First-principles data

HfTaC2 (R-3m), (11-20)-oriented surface, 4.8 Å slab by LDA => computed band gap 0.00 eV
ordered Al0.75In0.25 (Pm-3m) by PBEsol => formation energy 0.13 eV per atom
TaWS4 (P-6m2), Nb substituting for Ta, under +1% of biaxial strain in the (0001) plane, 1 in 4 by PBE => density of states within about 0.4 eV of the Fermi level 0.332 states/eV per atom
cerussite (PbCO3) (Pnma), (010) surface, 7.7 Å film by WC => electron affinity 3.26 eV
TaRuSb (F-43m), neutral Sb-on-Ru antisite, 24-atom cell by r²SCAN => computed widest gap near the Fermi level 0.380 eV, computed gap between filled and empty levels 0.000 eV
ferroelectric LiNbO3 (R3c) by HSE06@PBE => computed band gap 5.46 eV [measured: band gap = 4.0 eV (approximate value)]
V2CN (P4/mmm), (110) surface, 6.2 Å film by PBE => density of states within about 0.2 eV of the Fermi level 0.898 states/eV per atom
WN (P63mc), (10-10)-oriented surface, 7.5 Å slab by PBE => density of states within about 0.4 eV of the Fermi level 0.563 states/eV per atom